Simulation summary

formula, space group, expt., theory, E_f [eV/atom]
Mn2KCs2F9, P63/mmc, -, PBE+U, -2.9
alpha-tin monoxide, -, "formation enthalpy -286 kJ/mol, or -1.48 eV/atom (tetragonal)", rev-vdW-DF2, -1.5